Ti7C in No. 156 by PBEsol => net magnetic moment μ 0.00 μ_B/atom
Al2MgAs2S4 in No. 164 by optB86b-vdW => net magnetic moment μ 0.00 μ_B/atom
LiPd2As in Fm-3m by r²SCAN => net magnetic moment μ 0.00 μ_B/atom
ScLaS2 in No. 166 by r2SCAN+rVV10 => net magnetic moment μ 0.00 μ_B/atom
SnRbIO6 in No. 149 by r²SCAN => net magnetic moment μ 0.00 μ_B/atom
LiCu2VO4 in I-4 by r²SCAN => net magnetic moment μ 0.00 μ_B/atom
BaPdSi in P213 by r2SCAN+rVV10 => net magnetic moment μ 0.00 μ_B/atom
BaAl3Si in I4mm by r²SCAN => net magnetic moment μ 0.00 μ_B/atom
SbBr3 in No. 173 by r2SCAN+D3 => net magnetic moment μ 0.00 μ_B/atom
CdLaLi2 in No. 225 by r²SCAN => net magnetic moment μ 0.00 μ_B/atom
YTh2O in P-3m1 by r²SCAN => net magnetic moment μ 0.06 μ_B/atom
MgCa2Li3As3 in No. 160 by r2SCAN+rVV10 => net magnetic moment μ 0.00 μ_B/atom
rock-salt ScO by r²SCAN => net magnetic moment μ 0.00 μ_B/atom
CaPdAg in Pnma by r²SCAN => net magnetic moment μ 0.00 μ_B/atom
Zn2Mg2KP3 in No. 166 by r²SCAN => net magnetic moment μ 0.00 μ_B/atom
TlHg2Sr in No. 123 by r²SCAN => net magnetic moment μ 0.00 μ_B/atom